| Formula | Case | Method | Remark | Result |
|---|---|---|---|---|
| amorphous HfO₂ surface with an OH density of 6.7 nm⁻² | reaction Hf(NMe2)4 → HfC8H24N4(H)* (in which the surface's O-H bond parts, with what it took from the surface in brackets; Hf(NMe2)4 = tetrakis(dimethylamido)hafnium) at a full inhibitor layer of 1,2,4-triazole (bound by triazole + OH* → C2H2N3* + H2O; 4.2 per nm²), 1.19 nm² supercell, gas pressure 10 Pa | transition-state theory on rev-vdW-DF2//r²SCAN+rVV10 | not checked against measurements; one patch of a glass that a learned potential made; the product can fall back, so it assumes a further step that takes 1 s; with estimated vibrations | log10 of the net rate per site in s⁻¹ at 150 °C, ignoring competing reactions -0.7; log10 of the net rate per site in s⁻¹ at 250 °C, ignoring competing reactions -4.6; log10 of the net rate per site in s⁻¹ at 350 °C, ignoring competing reactions -7.2 |
| methylated amorphous SiO₂ with 2.8 Si-CH₃/nm² and 1.4 OH/nm² (model of SiOCH) | reaction [C7H5O2]* + Ru(EtCp)2 → EtCp* + [C7H5O2]Ru(EtCp) (Ru(EtCp)2 = bis(ethylcyclopentadienyl)ruthenium) at a full inhibitor layer of benzoic acid (bound by PhCOOH + OH* → C7H5O2* + H2O; 0.7 per nm²), 1.45 nm² supercell, gas pressure 10 Pa | transition-state theory on ωB97M-V//r²SCAN+rVV10 | not checked against measurements; a higher saddle may lie on the way; from a constrained structure, not a true saddle; one patch of a glass that a learned potential made; the slab may have a lower form; with estimated vibrations | log10 of the net rate per site in s⁻¹ at 150 °C, ignoring competing reactions -40.6; log10 of the net rate per site in s⁻¹ at 250 °C, ignoring competing reactions -33.1; log10 of the net rate per site in s⁻¹ at 350 °C, ignoring competing reactions -27.9 |
| amorphous Si₃N₄ (4.3 NH₂ and 4.3 NH per nm²) with WCl₅ chemisorbed at a surface N-H site as N-WCl₄* after loss of HCl | reaction WCl4* + H2 → WHCl3* + HCl, 1.16 nm² supercell, gas pressure 10 Pa | transition-state theory on rev-vdW-DF2//r²SCAN+rVV10 | not checked against measurements; its edge-sharing tetrahedra may be unusually reactive; one patch of a glass that a learned potential made; the slab has a lower form | log10 of the net rate per site in s⁻¹ at 150 °C, ignoring competing reactions -11.6; log10 of the net rate per site in s⁻¹ at 250 °C, ignoring competing reactions -8.9; log10 of the net rate per site in s⁻¹ at 350 °C, ignoring competing reactions -7.1; log10 of the net rate per site in s⁻¹ at 450 °C, ignoring competing reactions -5.8 |
| amorphous TiO₂ surface with an OH density of 4.1 nm⁻² | reaction O-H* + MoO2Cl2 → O-MoO2Cl* + HCl at a full inhibitor layer of bis(dimethylamino)dimethylsilane (bound by SiMe2(NMe2)2 + H* → SiC4H12N* + C2H7N; 2.0 per nm²), less one molecule per cell,, 1.46 nm² supercell, gas pressure 10 Pa | transition-state theory on r²SCAN+rVV10 | not checked against measurements; one patch of a glass that a learned potential made; with estimated vibrations | log10 of the net rate per site in s⁻¹ at 250 °C, ignoring competing reactions 1.9; log10 of the net rate per site in s⁻¹ at 400 °C, ignoring competing reactions 1.4; log10 of the net rate per site in s⁻¹ at 550 °C, ignoring competing reactions 1.1 |
| bare Ru(0001) | reaction [C2H5O]* + HfCp(NMe2)3 → NMe2* + [C2H5O]Hf(C5H5)(NMe2)2 (HfCp(NMe2)3 = (cyclopentadienyl)tris(dimethylamido)hafnium) at a full inhibitor layer of ethanol (bound by EtOH → C2H5O* + ½ H2; 5.7 per nm²), 1.57 nm² cell, gas at 10 Pa | transition-state theory on optB88-vdW//r²SCAN+rVV10 | not checked against measurements; a lower path may exist; an inhibitor lifts off the surface, over an unknown barrier; from a constrained structure, not a true saddle; with estimated vibrations | log10 of the net rate per site in s⁻¹ at 150 °C, ignoring competing reactions -16.8; log10 of the net rate per site in s⁻¹ at 250 °C, ignoring competing reactions -14.9; log10 of the net rate per site in s⁻¹ at 350 °C, ignoring competing reactions -13.6 |
| Cu native-oxide surrogate, Cu₂O(100) with 5.6 bridging OH per square nanometer | reaction C5H7O2* + H2 → Hacac + H* at a full inhibitor layer of acetylacetone (enol) (bound by Hacac + OH* → C5H7O2* + H2O; 2.8 per nm²), 1.43 nm² supercell, gas pressure 10 Pa | transition-state theory on optB88-vdW//r²SCAN+rVV10 | r2SCAN+rVV10 missed its lab check on layers' densities and losses; a higher saddle may lie on the way | log10 of the net rate per site in s⁻¹ at 150 °C, ignoring competing reactions -9.1; log10 of the net rate per site in s⁻¹ at 250 °C, ignoring competing reactions -6.8; log10 of the net rate per site in s⁻¹ at 350 °C, ignoring competing reactions -5.2; log10 of the net rate per site in s⁻¹ at 450 °C, ignoring competing reactions -4.1 |
| clean W(110) | reaction [C3H8N]* + HfCp(NMe2)3 → NMe2* + [C3H8N]Hf(C5H5)(NMe2)2* (HfCp(NMe2)3 = (cyclopentadienyl)tris(dimethylamido)hafnium) at a full inhibitor layer of trimethylamine (bound by NMe3 → C3H8N* + ½ H2; 3.4 per nm²), less one molecule per cell,, 1.48 nm² supercell, gas pressure 10 Pa | transition-state theory on rev-vdW-DF2//r²SCAN+rVV10 | not checked against measurements; a product has no bond to the surface, and might desorb; with estimated vibrations | log10 of the net rate per site in s⁻¹ at 150 °C, ignoring competing reactions -29.7; log10 of the net rate per site in s⁻¹ at 250 °C, ignoring competing reactions -25.4; log10 of the net rate per site in s⁻¹ at 350 °C, ignoring competing reactions -22.4 |
| clean Cu(111) | reaction AlHMe2 → AlMe2* + H* (AlHMe2 = hydridodimethylaluminium), 0.88 nm² supercell, gas pressure 10 Pa | transition-state theory on rev-vdW-DF2//r²SCAN+rVV10 | this method missed its lab check on sticking probabilities; assumes that the H is carried off; no saddle was found | log10 of the net rate per site in s⁻¹ at 150 °C, ignoring competing reactions 4.5; log10 of the net rate per site in s⁻¹ at 250 °C, ignoring competing reactions 4.5; log10 of the net rate per site in s⁻¹ at 350 °C, ignoring competing reactions 4.4; log10 of the net rate per site in s⁻¹ at 450 °C, ignoring competing reactions 4.4 |
| bare TiN(100) | reaction MoF6 → MoF5* + F* at a full inhibitor layer of 3-hexyne (bound by hexyne → C6H9* + ½ H2; 2.8 per nm²), less one molecule per cell,, 1.78 nm² cell, gas at 10 Pa | transition-state theory on r²SCAN+rVV10 | not checked against measurements; an unconfirmed saddle; its electronic state is in doubt; with estimated vibrations | log10 of the net rate per site in s⁻¹ at 250 °C, ignoring competing reactions 4.2; log10 of the net rate per site in s⁻¹ at 400 °C, ignoring competing reactions 4.1; log10 of the net rate per site in s⁻¹ at 550 °C, ignoring competing reactions 4.1 |
| bare Pt(111) | reaction Hf(NMe2)4 → C8H23HfN4* + H* (by C-H scission; Hf(NMe2)4 = tetrakis(dimethylamido)hafnium) at a full inhibitor layer of acetylacetone (enol) (bound by Hacac → C5H7O2* + ½ H2; 2.4 per nm²), less one molecule per cell,, 1.67 nm² cell, gas at 10 Pa | transition-state theory on optB88-vdW//r²SCAN+rVV10 | not checked against measurements; assumes that the H is carried off; with estimated vibrations | log10 of the net rate per site in s⁻¹ at 150 °C, ignoring competing reactions 4.1; log10 of the net rate per site in s⁻¹ at 250 °C, ignoring competing reactions 3.2; log10 of the net rate per site in s⁻¹ at 350 °C, ignoring competing reactions 1.8 |
| amorphous Al₂O₃ surface with an OH density of 7.2 nm⁻² | reaction Mo(CO)6 → Mo(CO)5* + CO at a full inhibitor layer of pivalic acid (bound by tBuCOOH + OH* → C5H9O2* + H2O; 3.6 per nm²), less one molecule per cell,, 1.11 nm² supercell, gas pressure 10 Pa | transition-state theory on r²SCAN+rVV10 | not checked against measurements; one patch of a glass that a learned potential made; the slab has a lower form; with estimated vibrations | log10 of the net rate per site in s⁻¹ at 150 °C, ignoring competing reactions -18.9; log10 of the net rate per site in s⁻¹ at 250 °C, ignoring competing reactions -15.3; log10 of the net rate per site in s⁻¹ at 350 °C, ignoring competing reactions -12.9 |